formula & symmetry & system & theory & remark & result \\
\hline
a-In-Zn-O (cation ratio In:Zn = 1:5) & - & O atom (bonded to 2 In and 2 Zn; 3.92 Å from the defect) at interstitial H (charge +1; as a hydroxyl; nearest metals Zn at 2.3 Å, Zn at 2.4 Å, In at 2.5 Å, In at 2.7 Å and Zn at 2.9 Å) & LAK on r2SCAN geometries & such values missed their lab check; a learned potential made the glass & ¹⁷O C_Q -1.64 MHz \\
niobium trialuminide & I4/mmm & vacancy-assisted Be migration, substitutional on the Al site, paired with an Al vacancy, chemical potentials limited by the elemental phases or spontaneous vacancy formation, competing compounds neglected & optB86b-vdW on r2SCAN geometries & the same calculation in r2SCAN missed its lab check; diffusion in real samples may be far faster & activation energy for diffusion including vacancy formation in the niobium-rich limit 2.83 eV; activation energy for diffusion including vacancy formation in the aluminum-rich limit 3.39 eV \\
Ru(0001)-(2×2) with 0.25 ML of O in hcp sites & - & O atom (bonded to C, and to Ru of the surface; one of 3 alike) of intact adsorbed Co(CO)3(NO), θ = 0.99 nm⁻² & r2SCAN on r2SCAN+rVV10 geometries & - & Bader charge on O in the ground state -1.09 e; Bader atomic charge q(O) in the core-hole final state, hole charge counted -0.73 e; core-hole-induced increase in the adsorbate's Bader electron count (overestimates CT) 0.86 \\
bare CoSi2(111) slab whose topmost trilayer is Si–Co–Si & - & Hf atom (bonded to 3 N and C, and to 3 Co and Si of the surface) of intact adsorbed HfCp(NMe2)3, θ = 0.91 nm⁻² & PBEsol ΔSCF on r2SCAN+rVV10 geometries & its lab check passed, but had no case like this; partly dissociated, with a bond stretched by over 18%; its calibration, in a metal, may not carry over; less sure for a transition metal in a compound & BE(Hf 4f7/2) relative to the Fermi edge with single-line experimental calibration 15.73 eV \\
a-In-Ga-O (cation ratio In:Ga = 1:2) & - & O atom (neighbours Ga at 1.85 Å (which has 4 O), Ga at 1.90 Å (5 O), In at 2.11 Å (5 O); 2.6 Å from the defect) at an O vacancy (charge +2; the missing O was bonded to 3 Ga; nearest metals Ga at 1.8 Å, Ga at 2.1 Å, Ga at 2.8 Å, In at 3.1 Å and Ga at 3.5 Å) & HSE06 ΔSCF on r2SCAN geometries & not checked against measurements; a learned potential made the glass; without the cell's charged background, about 0.2 eV higher per unit of positive charge & O 1s binding energy relative to the average for oxygen in the defect-free film 0.27 eV \\
NH2 adsorbed on hydroxylated monoclinic ZrO2(-111), with 2.3 terminal OH, 2.3 bridging OH and 2.3 H2O per nm² & - & coverage 0.75 per nm², intact & RPBE-D3//r2SCAN+rVV10 & not checked against measurements & adsorption energy (negative if bound) -0.94 eV \\
cyclo[C(O)CCH2CHCCCH2CH2](ads) + O(ads) → cyclo[C(O)CCHCHCCCH2CH2](ads) + OH(ads) on Ir(100) & - & - & harmonic transition-state theory on rev-vdW-DF2 & this method missed its lab check on barriers & log10 of the forward rate coefficient in s⁻¹ per surface site at 200 °C, for unit coverages of the reactants 0.4; log10 of the forward rate coefficient in s⁻¹ per surface site at 300 °C, for unit coverages of the reactants 2.6; log10 of the forward rate coefficient in s⁻¹ per surface site at 400 °C, for unit coverages of the reactants 4.2; 300 °C reverse rate constant per site at unit coverages, log10(k/s⁻¹) 1.2 \\
prereaction complex for gas-phase formation of Hf(OH)2I2 and HI from Hf(OH)I3 and H2O by protonolysis & - & multiplicity: singlet & ωB97X-D3(BJ) & - & entropy with respect to the infinitely separated reactants (298 K, 1 bar) -133.2 J/(mol K); Σq_Hirshfeld (atoms of reactant 1) -0.19 e \\
cerium(IV) oxide & Fm-3m & fluorite lattice, pulled along [100], free to deform laterally and in shear & r2SCAN & run without spin, though a magnetic state lies lower at the highest stress; past the first instability in r2SCAN & true stress σ at a tensile strain of 52.5% 76.6 GPa; true stress σ at a tensile strain of 55% 76.1 GPa; true stress σ at a tensile strain of 57.5% 75.2 GPa \\
non-crystalline In–Ga–Zn oxide with [In]:[Ga]:[Zn] = 5:1:3 & - & In atom (bonded to 5 O at 2.08 to 2.21 Å), quenched sample no. 5, free of defects & HSE06 on r2SCAN geometries & such values missed their lab check, which had only other elements; a learned potential made the glass & ¹¹⁵In quadrupole coupling C_Q (eQV_zz/h) 270 MHz \\
adsorbate-free Mo(110) & - & surface Mo atom (bonded to 10 Mo, and to C of the adsorbate; level with the adsorbate-free surface's top heavy atom; one of 3 alike) beside reacted ZnMe2 (split into CH3Zn (on Mo) and CH3 (on Mo)), θ = 0.89 nm⁻² & RPBE ΔSCF on r2SCAN+rVV10 geometries & its lab check passed, but had no case like this; other products may be lower & BE(Mo 3d5/2) relative to the Fermi edge with single-line experimental calibration 227.74 eV; EB(Mo 3d5/2) − EB(substrate Mo 3d5/2) -0.16 eV \\
non-crystalline In–Ga–Zn oxide with [In]:[Ga]:[Zn] = 1:4:1 & - & O atom (of a hydroxyl; neighbours Zn at 1.92 Å (which has 3 O), Zn at 2.06 Å (4 O), Ga at 2.22 Å (6 O); H at 0.968 Å; 0.97 Å from the defect) at an O vacancy holding two H (charge +2; as one H on metal and a hydroxyl; the missing O was bonded to 1 In, 1 Ga and 2 Zn; nearest metals Zn at 1.9 Å, Zn at 2.0 Å, Ga at 2.2 Å, In at 2.4 Å and Ga at 3.5 Å) & HSE06 ΔSCF on r2SCAN geometries & a learned potential made the glass; the structure isn't a minimum in HSE06; without the cell's charged background, about 0.2 eV higher per unit of positive charge & O 1s binding energy relative to the average for oxygen in the defect-free film 1.53 eV \\
hydroxylated rutile SnO2(110) with terminal OH groups at 4.7 per nm² and bridging OH groups at 4.7 per nm² & - & F atom (in C2F3O2; bonded to C; one of 3 alike) of the adsorbed product of the step OH* + CF3COOH → O2CCF3* + H2O, θ = 0.78 nm⁻² & HSE06 ΔSCF on r2SCAN+rVV10 geometries & not checked against measurements; the product may have lower forms & F 1s core-electron binding energy shift (ΔCEBE) relative to F bound to C in an isolated CF3COOH molecule -1.52 eV \\
cubic boron nitride & - & H in an interstitial position, M_tot = 0 μ_B at q = +1, M_tot = 1 μ_B at q = 0 & HSE06 + one-dimensional multiphonon theory & from an extrapolated curve; such values missed their lab check badly, and real capture can be far faster & σn (direct multiphonon, 300 K, q = +1) 1.7e-14 cm²; σn (direct multiphonon, 150 K, q = +1) 3.2e-14 cm²; σn (direct multiphonon, 450 K, q = +1) 1.4e-14 cm²; electron capture coefficient Cn at 300 K by direct multiphonon capture, initial charge state +1 3.2e-07 cm³/s; Eσ for electron capture near 300 K, initial charge state q = +1 -0.02 eV \\
unpassivated Si(111) surface in the 2×2 adatom–rest-atom structure & - & surface Si atom (bonded to 3 Si, and to C of the adsorbate; 1.2 Å below the adsorbate-free surface's top heavy atom) beside reacted acetic acid (inserted into a surface Si-Si bond), θ = 0.65 nm⁻² & r2SCAN+rVV10 & the real surface's full reconstruction is left out; other products may be lower & length of the shortest silicon–silicon bond 2.38 Å; longest Si–Si bond length 2.41 Å; d(Si–C_ads) 2.00 Å \\
reaction 5 MoH2Cp2(g) + 6 SiH2I2(g) → Mo5Si3(s) + 10 CpH(g) + 3 SiI4(g) + 6 H2(g) & - & - & RPBE//rev-vdW-DF2 & this method missed its lab check, putting depositions too far uphill & reaction energy (electronic) -3.28 eV; thermodynamic driving force as ΔG of reaction at 200 °C, each gas at 1 bar -8.32 eV; thermodynamic driving force as ΔG of reaction at 300 °C, each gas at 1 bar -9.41 eV; thermodynamic driving force as ΔG of reaction at 400 °C, each gas at 1 bar -10.47 eV \\